{"formula": "Ga2Al3As3Sb2", "sg": "Imm2", "case": "(100) surface, 4.1 Å film", "xc": "DFT-HSE06", "calculated E_g [eV]": 1.7}
{"formula": "β-PbO2", "sg": "P42/mnm", "case": "(100) surface, 5.0 Å film", "xc": "GW (G0W0 from r2SCAN)", "calculated E_g [eV]": 2.2, "lab value": "bulk PbO2 (β, P42/mnm): optical gap = 1.7 eV"}
{"formula": "HfTaNb", "sg": "P3m1", "case": "(11-20) surface, 11.7 Å film", "xc": "DFT-HSE06", "calculated E_g [eV]": 0.0}
{"formula": "Rb2MoO2S2", "sg": "No. 15", "xc": "r2SCAN+SOC", "calculated E_g [eV]": 2.4}
{"formula": "TlNO2 (thallium nitrite)", "sg": "No. 152", "xc": "DD-RSH-CAM", "calculated E_g [eV]": 4.0}
{"formula": "InGa2Te4", "sg": "No. 121", "case": "(1 0 1) surface, film thickness 16.3 Å", "xc": "DFT-HSE06", "calculated E_g [eV]": 0.0}
{"formula": "Ti2Fe", "sg": "No. 139", "case": "(1 1 0) surface, film thickness 6.3 Å", "xc": "DFT-HSE06", "calculated E_g [eV]": 0.0}
{"formula": "Hf2AsP", "sg": "No. 160", "case": "(11-20) surface, film thickness 10.9 Å", "xc": "DFT-HSE06", "calculated E_g [eV]": 0.0}
{"formula": "BeHg3S4", "sg": "I-42m", "case": "(100) surface, 5.6 Å film", "xc": "DFT-HSE06", "calculated E_g [eV]": 2.0}
{"formula": "InCl3 (indium(III) chloride)", "case": "two-dimensional (2D) nanosheet", "xc": "HSEsol", "calculated E_g [eV]": 5.5}
{"formula": "TmAu2", "sg": "No. 139", "case": "(0 0 1) surface, film thickness 4.5 Å", "xc": "TASK", "calculated E_g [eV]": 0.0}
{"formula": "FeNiSe4", "sg": "No. 12", "case": "two-dimensional (2D) nanosheet, 1 ML", "xc": "r2SCAN+rVV10", "calculated E_g [eV]": 0.0}
{"formula": "MgZrZn2", "sg": "No. 123", "xc": "DFT-HSE06", "calculated E_g [eV]": 0.0}
{"formula": "TiNi2CuAl2", "sg": "No. 38", "case": "(0 1 0) surface, film thickness 4.2 Å", "xc": "DFT-PBEsol", "calculated E_g [eV]": 0.0}
{"formula": "TiWNi2Si2", "sg": "No. 11", "case": "(0 1 0) surface, film thickness 5.4 Å", "xc": "DFT-HSE06", "calculated E_g [eV]": 0.0}
{"formula": "PdSn", "case": "(110) film, about 10 Å thick, with Pb for the outermost Sn", "xc": "DFT-PBEsol", "calculated E_g [eV]": 0.0}
{"formula": "MgPbSSe", "sg": "No. 12", "xc": "LAK", "calculated E_g [eV]": 1.6}
{"formula": "MgMnF4", "sg": "No. 15", "case": "(0 1 0) surface, film thickness 10.8 Å", "xc": "DFT-PBEsol", "calculated E_g [eV]": 2.4}
{"formula": "Nb2C (diniobium carbide)", "sg": "No. 164", "case": "(11-20) surface, film thickness 4.7 Å", "xc": "DFT-r2SCAN", "calculated E_g [eV]": 0.0, "lab value": "bulk NbC0.5 (alloy, orthorhombic): band gap = 0 eV (a metal, no gap)"}
{"formula": "GaAl4P2Sb3", "sg": "No. 8", "case": "(0 1 0) surface, film thickness 6.2 Å", "xc": "HSE03", "calculated E_g [eV]": 0.6}
{"formula": "Co2Si3", "case": "thin film exposing the (0001) face, around 9 Å in thickness", "xc": "DFT-HSE06", "calculated E_g [eV]": 0.0}
{"formula": "LaY5Bi6", "sg": "No. 12", "case": "(0 1 0) surface, film thickness 20.0 Å", "xc": "HISS", "calculated E_g [eV]": 0.0}
{"formula": "Ti3MnPd4", "sg": "P4/mmm", "case": "(110) surface, 10.9 Å film", "xc": "DFT-r2SCAN", "remark": "doubtful", "calculated E_g [eV]": 0.0}
{"formula": "Rb2NiH4", "sg": "No. 139", "case": "(1 0 0) surface, film thickness 5.9 Å", "xc": "DFT-HSE06", "calculated E_g [eV]": 3.1}
{"formula": "Co5In2Ni", "sg": "Cm", "xc": "DFT-PBEsol", "calculated E_g [eV]": 0.0}
{"formula": "AlPtPd2", "sg": "C2/m", "xc": "WC", "calculated E_g [eV]": 0.0}
{"formula": "Bi2SO6", "sg": "C2/c", "case": "(001) surface, 15.6 Å film", "xc": "DFT-HSE06", "calculated E_g [eV]": 4.4}
{"formula": "BaMnP", "sg": "No. 129", "case": "(1 0 0) surface, film thickness 9.4 Å", "xc": "HSE03", "calculated E_g [eV]": 0.0}
{"formula": "MgBrAt", "sg": "C2/m", "case": "sheet, 2 layers", "xc": "DFT-PBEsol", "calculated E_g [eV]": 2.7}
{"formula": "ZrAuIn", "sg": "No. 216", "xc": "DFT-r2SCAN", "calculated E_g [eV]": 0.6}
{"formula": "Au5Cu3Ni", "sg": "No. 42", "xc": "DFT-r2SCAN", "calculated E_g [eV]": 0.0}
{"formula": "ScZr2Co", "case": "thin film exposing the (100) face, around 9 Å in thickness, indices relative to the ordered structure's axes, outermost Co exchanged for Fe", "xc": "DFT-HSE06", "calculated E_g [eV]": 0.0}